| Formula | Symmetry | Case | Theory | Remark | Isotropic component of the aluminum-27 hyperfine interaction [MHz] | ²⁷Al dipolar hyperfine coupling b (A∥ = a_iso + 2b) [MHz] |
|---|---|---|---|---|---|---|
| wurtzite aluminium nitride | P63mc | complex of Al-site Y and Al-site Y, charge -1, spin 1/2, about Cs symmetry, nucleus: Al with 4 N at 1.82 to 1.91 Å, 3.13 Å from the atom with the most spin, mean of 2 alike | DD-PBE0 on HSE06 geometries | the isotropic part lacks core polarization | 22.1 | 0.92 |
| alpha-aluminum(III) oxide | R-3c | complex of a missing Al atom and Al-site Hf, charge +1, spin 3/2, about C1 symmetry, nucleus: Al with 6 O at 1.83 to 1.96 Å, 3.71 Å from the atom with the most spin | DD-PBE0 on HSE06 geometries | the ground state is unsure; the isotropic part lacks core polarization | -12.8 | -0.42 |